DFT results

Calculations on cubic zinc-blende GaN with 4.17% of the cations substituted by Zn and 4.17% by Ti (zero stress, one Ga44Zn2Ti2N48 special quasirandom structure (SQS)) with r2SCAN (remark: not checked against measurements) yield a cell length a of 4.508 Å. With HSE06, we obtain for wz-AlN:Sr,Sn with 8.33% Sr and 8.33% Sn as percentages of all cation sites (zero stress, one Al40Sr4Sn4N48 special quasirandom structure (SQS)) (remark: not checked against measurements) a cell length a of 3.205 Å and a c-axis lattice constant of 5.125 Å. With PBEsol, we obtain for La–Si co-doped polar o-phase ZrO2 (Pca2_1) with La on 6.25% and Si on 3.12% of cation sites, compensated by vacancies on 1.56% of O sites (zero stress, one Zr29La2SiO63 special quasirandom structure (SQS)) (remark: not checked against measurements) a cell length a of 5.267 Å, a cell length b of 5.093 Å and a c-axis lattice constant of 5.118 Å. With LDA, we obtain for Ga0.75Sc0.25N, layered hexagonal, buckling suppressed by constraint, B dopant on 2.08% of cation sites (zero stress, one Ga35Sc12BN48 special quasirandom structure (SQS)) (remark: not checked against measurements) a cell length a of 3.366 Å and a c-axis lattice constant of 4.559 Å. Calculations on SrSnO3 perovskite (epitaxial (001) film, -2% in-plane biaxial strain, P21/m symmetry, axes apc ≤ bpc) with LDA (remark: not checked against measurements) yield an a-axis length of 3.926 Å, a unit-cell dimension b of 3.926 Å, a c lattice parameter of 4.079 Å, a V/Z of 62.86 Å³, an average M–X–M angle between connected octahedra of 155.4 deg and a largest departure of a unit-cell angle from 90° of 0.1 deg. Calculations on layered hexagonal (held flat) Al0.67Sc0.33N with P on 8.33% of the anion sites (zero stress, one Al32Sc16P4N44 special quasirandom structure (SQS)) with PBEsol (remark: not checked against measurements) yield a cell length a of 3.481 Å and a c-axis lattice constant of 4.399 Å. Calculations on Heusler Cu2HfAl with r2SCAN yield a cell length a of 6.160 Å. In the lab, it shows a = 6.172 Å (L2_1 (Heusler)). With PBEsol, we obtain for rutile-structured TiO2 ((110) film strained 25% of the way to the lattice of RhO2, space group Ima2, the ideal rutile cell's axes a ≤ b) (remark: not checked against measurements; its symmetry isn't settled) an a-axis length of 4.571 Å, a unit-cell dimension b of 4.571 Å, a c lattice parameter of 2.974 Å, a V/Z of 31.07 Å³ and a largest departure of a unit-cell angle from 90° of 0.2 deg.